* I-doped wurtzite CdSe (P6₃mc) with I on 1.39% of the Se sites (2.4×10²⁰ cm⁻³), periodically repeated neutral impurities, r2SCAN+rVV10 lattice of the pure host: DFT (r2SCAN) (remark: the same calculation in HSE06 missed its lab check) change from spin-orbit coupling in the optical effective mass (undoped host with as many electrons in rigid bands) 0.0 %
* Zn-substituted Si (Fd-3m, dopant site fraction 3.12%, dopant density 1.5×10²¹ cm⁻³), host at its undoped r2SCAN lattice constants, with an ordered array of neutral impurities: DFT (r2SCAN) (remark: the same calculation in HSE06 missed its lab check) change from spin-orbit coupling in the optical effective mass (undoped host with as many holes in rigid bands) 1 %